We ran r²SCAN+rVV10//rev-vdW-DF2 on NH3* on Al/Ru-terminated RuAl(110) (remark: the same calculation in rev-vdW-DF2 missed its lab check on binding energies; the slab's lower magnetic state isn't used) and found that its ΔG_ads (harmonic approximation, 200 °C, 10 Pa) is -0.05 eV, its ΔG_ads (harmonic approximation, 300 °C, 10 Pa) is 0.16 eV and its ΔG_ads (harmonic approximation, 400 °C, 10 Pa) is 0.37 eV. We ran RPBE//rev-vdW-DF2 on adsorbed AlF on Al-terminated Ni2Al3(10-11) (remark: the same calculation in rev-vdW-DF2 missed its lab check on binding energies) and found that its ΔG_ads (harmonic approximation, 200 °C, 10 Pa) is -0.81 eV, its ΔG_ads (harmonic approximation, 300 °C, 10 Pa) is -0.58 eV and its ΔG_ads (harmonic approximation, 400 °C, 10 Pa) is -0.35 eV. We ran r²SCAN+rVV10//rev-vdW-DF2 on AlF2I on Al-terminated ZrAl3(110) with the ZrAl₃-type (D0₂₃) structure (remark: the same calculation in rev-vdW-DF2 missed its lab check on binding energies) and found that its ΔG_ads (harmonic approximation, 200 °C, 10 Pa) is -1.28 eV, its ΔG_ads (harmonic approximation, 300 °C, 10 Pa) is -1.00 eV and its ΔG_ads (harmonic approximation, 400 °C, 10 Pa) is -0.73 eV. When adsorbed MoBr4 on Si-terminated Mo5Si3(110) is calculated with RPBE//rev-vdW-DF2 (remark: the same calculation in rev-vdW-DF2 missed its lab check on binding energies; some starts fell apart, so it may be short-lived), the ΔG_ads (harmonic approximation, 200 °C, 10 Pa) is 0.02 eV, the ΔG_ads (harmonic approximation, 300 °C, 10 Pa) is 0.30 eV and the ΔG_ads (harmonic approximation, 400 °C, 10 Pa) is 0.59 eV. When Al(CH3CH(CH2)CH3)2(iPr-amd) adsorbed on Al/Cu-terminated η2-CuAl(001) (axes b < c < a) (iPr-amd: N,N'-diisopropylacetamidinate) is calculated with rev-vdW-DF2 (remark: this method missed its lab check on binding energies; some starts fell apart, so it may be short-lived), the ΔG_ads (harmonic approximation, 200 °C, 10 Pa) is 0.38 eV, the ΔG_ads (harmonic approximation, 300 °C, 10 Pa) is 0.75 eV and the ΔG_ads (harmonic approximation, 400 °C, 10 Pa) is 1.11 eV. When adsorbed CH3C(CH2)NH2 on Al-terminated NiAl(100) is calculated with rev-vdW-DF2 (remark: this method missed its lab check on binding energies), the ΔG_ads (harmonic approximation, 200 °C, 10 Pa) is -1.15 eV, the ΔG_ads (harmonic approximation, 300 °C, 10 Pa) is -0.85 eV and the ΔG_ads (harmonic approximation, 400 °C, 10 Pa) is -0.56 eV.